Simulation summary

GGA-PBEsol gives a perfect crystal of fcc Cu (pulled normal to (113) at 0 K with the lateral lattice held and no shear, in its smallest cell, which allows no slip, tension positive) a tensile stress at 18% strain of 22.1 GPa, a tensile stress at 21% strain of 23.1 GPa, a tensile stress at 24% strain of 23.7 GPa, a tensile stress at 27% strain of 24.0 GPa, a tensile stress at 30% strain of 24.0 GPa and a tensile stress at 30.75% strain of 24.0 GPa.